Simulation summary

Mg6Cu16Si7-type Hf6Ni16Ge7 by r²SCAN -> real permittivity ε′ at 633 nm -1.8, imaginary part of the relative permittivity at 633 nm 25
rhombohedral Ti2GaN (R3m) by r²SCAN -> average interband contribution to Im(ε) in the 800–2500 nm range 28
Zr2VB6 (P6/mmm) by r²SCAN -> 11 component of the elastic stiffness tensor in Voigt notation 585 GPa, 12 component of the elastic stiffness tensor in Voigt notation 63.3 GPa, 13 component of the elastic stiffness tensor in Voigt notation 119 GPa, 33 component of the elastic stiffness tensor in Voigt notation 428 GPa, 44 component of the elastic stiffness tensor in Voigt notation 230 GPa
La2Pt2Zn (P4/mbm) by r²SCAN -> free-carrier plasma frequency 3.89 eV, square root of the mean-square Fermi velocity 4.58 ×10⁵ m/s, λ × ρ0 15.7 ×10⁻¹⁶ Ω m², ħω_p,min 3.81 eV, largest principal value of ωp 4.06 eV, ρλ product along the best axis 13.4 ×10⁻¹⁶ Ω m²
Li4(O2)3 (Cc) by r²SCAN -> magnetisation μ0M 0.25 T, Fermi-level spin polarization -100 %
tetragonal Sc6MgIn (P4/mmm) by r²SCAN -> imaginary part of the interband dielectric function at 3 eV 9.7, imaginary part of the interband dielectric function at 5 eV 6.1
trigonal BiTiGeO6 (P-31c) by r²SCAN -> number of 6s electrons per bismuth atom in filled states 1.5, barycentre of the filled part of the Bi 6s band referenced to the Fermi energy -8.75 eV, number of 6p electrons per bismuth atom in filled states 1.2, barycentre of the filled part of the Bi 6p band referenced to the Fermi energy -4.70 eV, number of 3d electrons per titanium atom in filled states 1.9, barycentre of the filled part of the Ti 3d band referenced to the Fermi energy -3.76 eV
triclinic C14H24N6Rb2 (P-1) by HSE06 -> calculated direct band gap 1.37 eV, calculated SOC-corrected band gap 1.36 eV
monoclinic NiAu5In4 (C2/m) by r²SCAN -> 450 nm reflectance 64 %, 550 nm reflectance 62 %, 633 nm reflectance 68 %, 650 nm reflectance 69 %
monoclinic Rh4Pt3Zn (C2/m) by r²SCAN -> Fermi-level density of states 1.28 per eV per atom
K2TbTmO4 (P2/m) by r²SCAN -> energy offset between the first and second valence bands 0.00 eV
wesselsite (SrCuSi4O10) by r2SCAN shifted to the HSE06 gap -> direct absorption onset at α = 1 μm⁻¹ 5.38 eV, calculated E_onset − Eg 0.68 eV, direct absorption onset at α = 10 μm⁻¹ 6.38 eV, direct absorption coefficient at 589 nm 0.00 per μm, photovoltaic efficiency limit of a 0.5 μm film from direct optical transitions 0.0 %
orthorhombic Ba3Bi2F (Cmcm) by r2SCAN+rVV10 -> minimum Ba–F interatomic distance 2.59 angstrom, minimum Ba–Bi interatomic distance 3.56 angstrom
Hf3SbS8 (R-3m) by r2SCAN+rVV10 -> Fermi-level density of states 0.14 per eV per atom
hexagonal Pd6InSb2 (P-62m) by r²SCAN -> free-carrier plasma frequency 3.57 eV, square root of the mean-square Fermi velocity 6.79 ×10⁵ m/s, λ × ρ0 26.9 ×10⁻¹⁶ Ω m², ħω_p,min 3.40 eV, largest principal value of ωp 3.89 eV, ρλ product along the best axis 23.2 ×10⁻¹⁶ Ω m²
K2TlCd2F7 (I4/mmm) by r²SCAN -> number of 4d electrons per cadmium atom in filled states 9.9, normalized first moment of the occupied Cd 4d projected density of states about the VBM -5.09 eV, number of 2p electrons per fluorine atom in filled states 5.8, normalized first moment of the occupied F 2p projected density of states about the VBM -1.88 eV
tetragonal ErCu2Si2 (I4/mmm) by r²SCAN -> shear modulus μ 80.4 GPa, tensile modulus 200 GPa, negative ratio of transverse to axial strain 0.24, crystallographic density Dx 7.62 g cm⁻³, bulk modulus B 129 GPa, universal anisotropy index A^U 0.15
monoclinic Mo2SbS2 (P21/m) by r²SCAN -> L* (CIELAB colour) 70, CIELAB a* 0.00, yellowness (b*) -3, C* value in CIELAB color space 3
stannite Cu2BeSnS4 by r²SCAN -> bulk modulus B 82 GPa
Cs2Zn(SO4)2·6H2O (P21/c) by r²SCAN -> number of 3p electrons per sulfur atom in filled states 1.2, normalized first moment of the occupied S 3p projected density of states about the VBM -5.59 eV, number of 2p electrons per oxygen atom in filled states 5.0, normalized first moment of the occupied O 2p projected density of states about the VBM -3.02 eV
Y2Au4Zn5 (Fmmm) by r²SCAN -> imaginary part of the interband dielectric function at 0.5 eV 91, imaginary part of the interband dielectric function at 0.75 eV 81, imaginary part of the interband dielectric function at 1 eV 44, imaginary part of the interband dielectric function at 1.25 eV 34, imaginary part of the interband dielectric function at 1.5 eV 34, imaginary part of the interband dielectric function at 2 eV 20
orthorhombic WMoRuRh (Pmmm) by r²SCAN -> E_form -0.1 eV/atom
La5Sb4As (I4/mmm) by r2SCAN+rVV10 -> wavelength at the reflectance minimum 620 nm, R at the reflectance dip 34 %
tetragonal Mg4NiRh5 (P4/mmm) by r2SCAN + spin-orbit coupling -> orbital moment of Ni for c-axis magnetisation 0.091 μ_B, orbital magnetic moment of nickel with spins along the a axis 0.079 μ_B